{"formula": "gas-phase ion-pair formation e⁻ + P(NMe2)2 → P(NMe2)⁻ + NMe2⁺ (rearranged) + e⁻", "xc": "PBE0-D3(BJ)//ωB97X-D3(BJ)", "remark": "not checked against measurements", "thermodynamic threshold (T = 0 K) [eV]": 7.98}